- NiPtSi$_{2}$ (#31), Al at the Ni position, 1 out of 8: r2SCAN N(E) within ~0.4 eV of E$_{F}$ 0.317 states/eV per atom
- RhLaSi$_{3}$ (#107): LDA N(E) within ~0.4 eV of E$_{F}$ 0.337 states/eV per atom
- LaRu3Si2 (P6/mmm), Ba substituting for La, 1 in 9: LDA N(E) within ~0.4 eV of E$_{F}$ 0.582 states/eV per atom
- NiCo$_{2}$FeB$_{4}$ (#38), neutral vacant B site (next to 2 B, 4 Co and 3 Ni), 24-site supercell: PBEsol N(E) within ~0.4 eV of E$_{F}$ 0.666 states/eV per atom, spin polarization P close to the Fermi level -8.32 %, total spin moment per cell 1.396 Bohr magnetons, largest single-site spin moment (m$_{max}$) 0.584 Bohr magnetons
- Mo$_{2}$NbTaAs$_{8}$ (#8): LDA N(E) within ~0.4 eV of E$_{F}$ 0.332 states/eV per atom
- Pb$_{2}$Pd (#140): rSCAN N(E) within ~0.4 eV of E$_{F}$ 0.452 states/eV per atom
- ZrTiTaN3 (P3m1), V substituting for Ta, 1 in 4: PBEsol N(E) within ~0.4 eV of E$_{F}$ 0.407 states/eV per atom, spin polarization P close to the Fermi level 1.49 %, total spin moment per cell 0.395 Bohr magnetons, largest single-site spin moment (m$_{max}$) 0.447 Bohr magnetons
- α-Rh$_{2}$As, Sb at the As position, 12.5% Sb-doped: PBEsol N(E) within ~0.4 eV of E$_{F}$ 0.401 states/eV per atom
- Co$_{3}$S$_{4}$ (#141), neutral Co self-interstitial, 28-site supercell: PBEsol N(E) within ~0.4 eV of E$_{F}$ 0.570 states/eV per atom
- geversite (PtSb$_{2}$), Pb at the Sb position, 6.25% Pb-doped: r²SCAN+rVV10 N(E) within ~0.4 eV of E$_{F}$ 0.233 states/eV per atom
- TiGeSi (#43): PBEsol N(E) within ~0.4 eV of E$_{F}$ 0.362 states/eV per atom
- GeSi7 (R3): revPBE N(E) within ~0.4 eV of E$_{F}$ 0.124 states/eV per atom
- AlGa$_{5}$Ru$_{6}$ (#47), neutral vacant Ru site (next to 8 Ga), 24-site supercell: r2SCAN N(E) within ~0.4 eV of E$_{F}$ 0.691 states/eV per atom
- Pb$_{3}$Y$_{5}$ (#193): PBEsol N(E) within ~0.4 eV of E$_{F}$ 0.672 states/eV per atom
- ZnPdBe$_{4}$ (#216): PBE N(E) within ~0.4 eV of E$_{F}$ 0.178 states/eV per atom
- A15 Mo$_{3}$Ge, Ga at the Ge position, 25% Ga-doped: PBE N(E) within ~0.4 eV of E$_{F}$ 0.514 states/eV per atom